aqueous equilibrium [GaF5]²⁻ + F⁻ ⇌ [GaF6]³⁻ / LC-ωPBE-D3(BJ)/SMD//B3LYP-D4 with no outer waters (remark: the same calculation in ωB97M-V/SMD missed its lab check; the method's mean absolute error on like measurements is 8.8 log units) / common logarithm of the equilibrium binding constant at 25 °C: 2.2
intralayer S interstitial in freestanding monolayer 2H-WS2 under 2% biaxial tensile strain / r2SCAN+rVV10 (remark: the same atoms are lower as another defect; such values missed their lab check) / (0/+) level relative to the valence band maximum: 0.09 eV / (0/+) level's depth below the conduction band minimum: 1.38 eV / position of the +1/0 defect transition level relative to E_vac: -5.73 eV